{"compound": "amorphous phase of In-Ga-Zn-O with 2:1:1 cation stoichiometry", "system": "In atom (bonded to 5 O; to 6 O without the defect; 2.84 Å from the defect) at an O vacancy with one H 2.6 Å away (charge -1; as H on metal; the missing O was bonded to 3 In; the metals nearest to the vacant site are In at 1.7 Å, In at 1.8 Å, In at 2.3 Å, In at 3.1 Å and Ga at 3.4 Å)", "method": "LAK on r2SCAN geometries", "remark": "such values missed their lab check, which had only other elements; a learned potential made the glass; it may ionize in a larger cell; metals trap two of the electrons, and in HSE06 such forms are almost never as stable as charge +1", "¹¹⁵In C_Q [MHz]": 249}
{"compound": "Nb", "space_group": "Im-3m", "system": "free-standing 1.17 nm thick (110) film, 5 atomic layers, with 6.4 N atoms/nm² adsorbed in an ordered layer on the top face, 300 K, current along [1-1-1]", "method": "RPBE on rescaled r2SCAN geometries", "remark": "not checked against measurements; functionals differ widely on its moments", "conductance per unit width in the ballistic limit (Fermi energy shifted by -0.2 eV) [G₀/nm]": 15.5, "conductance per unit width in the ballistic limit (Fermi energy shifted by -0.1 eV) [G₀/nm]": 15.9, "conductance per unit width in the ballistic limit (Fermi energy shifted by +0.1 eV) [G₀/nm]": 15.0, "conductance per unit width in the ballistic limit (Fermi energy shifted by +0.2 eV) [G₀/nm]": 14.7}
{"compound": "alpha-Al2O3", "space_group": "#167", "system": "nearest-neighbor Va_{O}–N_{O} pair, total magnetic moment 1 μB for q = 0 and 0 μB for q = -1", "method": "HISS", "remark": "such barriers missed their lab check, and real ones can be far lower", "classical electron capture barrier at charge 0 from the configuration coordinate diagram [eV]": 1.05, "Marcus barrier height for electron trapping at the defect with charge 0 [eV]": 0.77, "Marcus barrier for hole capture in charge state -1 [eV]": 1.98}
{"compound": "monoclinic HfO2", "space_group": "#14", "system": "nearest-neighbor Sc_{Hf}–C_{O} pair, charge 0, spin 1/2, on the O site with 3 Hf at a mean 2.08 Å, about C1 symmetry, nucleus: Hf with 6 O at 2.01 to 2.29 Å and 1 C at 2.49 Å, 2.49 Å from the atom with the most spin", "method": "r2SCAN on HSE06 geometries", "remark": "the isotropic part lacks core polarization", "Hf-177 isotropic HFCC [MHz]": 78.5, "¹⁷⁷Hf anisotropic hyperfine parameter b (A∥ = a + 2b) [MHz]": 6.44}
{"compound": "ZrSiO4", "space_group": "#141", "system": "Va_{O}, charge +1, spin 1/2, about Cs symmetry, nucleus: Zr with 7 O at 2.08 to 2.23 Å, 3.13 Å from the atom with the most spin", "method": "PBEsol on HSE06 geometries", "remark": "this charge is never the stable one; the isotropic part lacks core polarization", "b(⁹¹Zr) (axial hf coupling, A∥ = a + 2b) [MHz]": -3.02}
{"compound": "amorphous indium-zinc oxide (1:3 In:Zn)", "system": "O atom (neighbours Zn at 1.99 Å (which has 3 O), Zn at 2.06 Å (4 O), In at 2.12 Å (5 O), In at 2.19 Å (6 O); 2.0 Å from the defect) at an O vacancy (charge 0; the missing O was bonded to 3 In and 1 Zn; nearest metals In at 1.8 Å, In at 2.0 Å, Zn at 2.5 Å, In at 2.7 Å and In at 3.5 Å)", "method": "r2SCAN with half a core hole", "remark": "such values missed their lab check; a learned potential made the glass; it may ionize in a larger cell", "O K-edge XAS onset shift vs. the same atom in the defect-free structure [eV]": -0.30, "O K-edge absorption centroid shift relative to the same atom without the defect [eV]": -0.63}
{"compound": "zinc-blende InP", "system": "Pd_{i}, most stable configuration on the diffusion path", "method": "HSE06 hybrid DFT", "remark": "the same calculation in r2SCAN missed its lab check", "relaxation volume ΔV_rel of the 0 charge state [Å^3]": 8.9}
{"compound": "inward diffusion of F at the Mo(100) surface", "system": "1.3 F atoms/nm², from its most stable site on the surface to that up to 2.15 Å deep", "method": "r2SCAN+rVV10 + harmonic transition-state theory on rescaled rev-vdW-DF2 geometries and vibrations", "remark": "not checked against measurements", "decimal logarithm of the rate constant k in reciprocal seconds at 200 °C": -49.3, "decimal logarithm of the rate constant k in reciprocal seconds at 300 °C": -38.6, "decimal logarithm of the rate constant k in reciprocal seconds at 400 °C": -31.1}
{"compound": "2H-WSe2", "system": "nearest-neighbor H_{i}–Re_{W} pair, 2H polytype, at the measured lattice, charge 0, atom: Se with 2 W at 2.52 to 2.58 Å and 1 Re at 2.58 Å, 2.5 Å from the defect", "method": "r2SCAN ΔSCF", "remark": "such values missed their lab check, which had only other elements", "Se 3d core-level shift relative to the perfect crystal [eV]": -0.11, "initial-state component of the selenium 3d XPS chemical shift, referenced to the defect-free host [eV]": -0.02, "final-state contribution to the Se 3d core-level shift relative to the perfect crystal [eV]": -0.09}
{"compound": "NbSi2", "space_group": "#180", "system": "carbon trapped by the silicon vacancy, C coordinated by 3 Si, vacancy formation energy included, C from CH4 releasing H2, removed Si referenced to elemental Si", "method": "RPBE on rescaled r2SCAN geometries", "remark": "not checked against measurements", "energy of solution ΔE_sol (ZPE not included) [eV]": 4.84, "energy of dissolution (r2SCAN ZPVE included) [eV]": 4.28}
{"compound": "oxygen at the Σ5 (310)[001] symmetric tilt grain boundary in fcc iridium", "system": "solute concentration at the boundary of 1 atom/0.94 nm²", "method": "DFT (PBEsol)", "remark": "the same calculation in r2SCAN missed its lab check", "minimum segregation energy over all sites, relative to a substitutional site in bulk Ir (negative if bound) [eV]": -1.67}
{"compound": "reaction in which H2SO5 oxidizes the Si-Si bond of the silicon model cluster Si(SiH3)2F-SiH3 in water", "system": "stepwise oxidation by 1 molar preassociated etchant with 3 added explicit waters", "method": "PBE0-D3(BJ)/SMD//B3LYP-D4", "remark": "this method missed its lab check", "free energy of the pre-reaction complex with respect to the isolated reactants at 25 °C [kJ mol⁻¹]": 27.5, "ΔG of the adduct intermediate with respect to the separate reactants at 25 °C [kJ mol⁻¹]": 87.7, "ΔG(TS2) vs. separated reactants (Si–O formation, Si–Si and O–O scission, H transfer, 25 °C) [kJ mol⁻¹]": 98.4, "Gibbs free energy change from the separated reactants to the product complex at 25 °C [kJ mol⁻¹]": -472.0}